Calculated properties

We ran GGA-PBE on GaN2Sc (P3m1) (at p = 5 GPa) and found that its hole mass (harmonic mean over directions) is 2.250 m_e.
When TaNbO5 (P21/m) (-0.8% biaxial strain in the (001) plane) is calculated with GGA-PBE, the hole mass (harmonic mean over directions) is 2.434 m_e, the energy relative to the unstrained cell is 1.676 meV/atom and the mean in-plane stress, positive in tension is -2.137 GPa.
When CdSnO2 (P4/nmm) (at 1 GPa) is calculated with GLLB-SC, the hole mass (harmonic mean over directions) is 0.745 m_e.
We ran GGA-PBEsol on Hf2O8ScTa (I-4) (biaxially strained by +3% in the (001) plane) and found that its hole mass (harmonic mean over directions) is 1.543 m_e, its energy relative to the unstrained cell is 27.50 meV/atom and its mean in-plane stress, positive in tension is 13.20 GPa.
When GeSi5 (Imm2) is calculated with GGA-PBE, the hole mass (harmonic mean over directions) is 0.197 m_e.
When a sheet of SSb8Se6Te5 (+1% in-plane biaxial strain) is calculated with LDA, the hole mass (harmonic mean over directions) is 0.253 m_e, the energy relative to the unstrained cell is 0.969 meV/atom and the mean in-plane stress, positive in tension is 0.751 N/m.
When AlCa2O6Ta (P4/mmm) is calculated with rev-vdW-DF2, the hole mass (harmonic mean over directions) is 1.237 m_e.
When Al3AsP2 (P3m1) (in the Ga3P2As lattice) is calculated with GGA-PBEsol, the hole mass (harmonic mean over directions) is 0.311 m_e, the shear modulus (Hill average) is 43.57 GPa, the Young's modulus (Hill average) is 112.1 GPa, the elastic constant C11 is 154.7 GPa and the elastic constant C12 is 58.72 GPa.
When C2GeSn (Cm) (biaxially strained by +0.5% in the (001) plane) is calculated with rev-vdW-DF2, the hole mass (harmonic mean over directions) is 0.389 m_e.
We ran SCAN on CaHf2O6Pb (I-42m) and found that its hole mass (harmonic mean over directions) is 1.363 m_e.
We ran GGA-PBEsol on Au2BiInO4 (P-3m1) (remark: doubtful: the gap is so narrow that the bands may be inverted) and found that its hole mass (harmonic mean over directions) is 1.524 m_e.
We ran AM05 on Cd3SSe2 (I-4m2) and found that its hole mass (harmonic mean over directions) is 0.196 m_e.
When MgCd2ZnTe4 (P3m1) is calculated with GGA-PBEsol, the hole mass (harmonic mean over directions) is 0.228 m_e, the shear modulus (Hill average) is 14.16 GPa, the Young's modulus (Hill average) is 38.09 GPa, the elastic constant C11 is 60.27 GPa and the elastic constant C12 is 32.77 GPa.
We ran TPSS on LaTiTaO6 (Pna21) (-2.25% biaxial strain in the (001) plane) and found that its hole mass (harmonic mean over directions) is 2.009 m_e.
We ran GGA-PBEsol on NaCaBr3 (Pm-3m) and found that its hole mass (harmonic mean over directions) is 1.341 m_e.
When trigonal Cl9Cs3Sb2 (P321) (-2.25% biaxial strain in (11-20), no Poisson relaxation) is calculated with BLYP, the hole mass (harmonic mean over directions) is 0.962 m_e.
When BiF6KRb2 (Fm-3m) is calculated with WC, the hole mass (harmonic mean over directions) is 1.960 m_e.
We ran GGA-PBEsol on Ga5AlP6 (Pm) (+3% biaxial strain in the (001) plane, other dimensions held) and found that its hole mass (harmonic mean over directions) is 0.212 m_e, its energy relative to the unstrained cell is 21.98 meV/atom and its mean in-plane stress, positive in tension is 5.588 GPa.
We ran LDA on marcasite P2Ru (+2% [100] uniaxial strain) and found that its hole mass (harmonic mean over directions) is 0.250 m_e, its energy relative to the unstrained cell is 6.057 meV/atom and its uniaxial stress, positive in tension is 6.826 GPa.
We ran GGA-PBEsol on F6MgRb2Zn (P4/mmm) (biaxially strained by +1.5% in the (001) plane) (remark: doubtful) and found that its hole mass (harmonic mean over directions) is 1.209 m_e.
We ran LDA on GeSi2 (Cm) and found that its hole mass (harmonic mean over directions) is 0.180 m_e.
When LaO3Sc (P3m1) is calculated with LDA, the hole mass (harmonic mean over directions) is 2.048 m_e.
When WMoS4 (Pmma) (at 1 GPa) is calculated with optB88-vdW, the hole mass (harmonic mean over directions) is 0.649 m_e.
When Br2F2PbSn (P4mm) is calculated with r²SCAN, the hole mass (harmonic mean over directions) is 1.231 m_e.